Calculated properties

TaSi2 (0001) on top of ZnSnF6 (01-12) by r2SCAN+rVV10 with HSE06 band edges (remark: this method failed a lab check: a barrier's change between two metals on one substrate) → n-type Schottky barrier 0.50 eV, p-type Schottky barrier 5.83 eV
TaN/CdSe (10-10) by r2SCAN with HSE06 band edges (remark: this method failed a lab check: a barrier's change between two contacts on one III–V crystal; this method failed a lab check: a barrier's change between two nitrides or other such compounds on Si or Ge) → n-type Schottky barrier -0.15 eV, p-type Schottky barrier 1.57 eV
Nb4N5 (100) on top of SrZn2P2 (0001) by r2SCAN+rVV10 with HSE06 band edges (remark: this method failed a lab check: a barrier's change between two metals on one substrate) → n-type Schottky barrier 0.53 eV, p-type Schottky barrier 0.91 eV
TiPdGe/SiGe (001) by r2SCAN with HSE06 band edges (remark: this method failed its lab check) → n-type Schottky barrier 0.69 eV, p-type Schottky barrier 0.35 eV
ZrRu/Cd2SeTe (110) by r2SCAN with HSE06 band edges (remark: this method failed its lab check) → n-type Schottky barrier -0.42 eV, p-type Schottky barrier 1.52 eV
amorphous Ga0.6P0.4O1.9 on GaN by r2SCAN with hybrid band edges (remark: a learned potential made the glass; this method failed a lab check: barrier for electrons) → electron tunneling barrier 2.202 eV
Ni2P/ZnO (000-1) by r2SCAN with HSE06 band edges (remark: this method failed its lab check) → n-type Schottky barrier -0.51 eV, p-type Schottky barrier 3.01 eV
Zr(0001) on BaF2(111) (fluorite structure) by r2SCAN+rVV10 with HSE06 band edges → n-type Schottky barrier 1.95 eV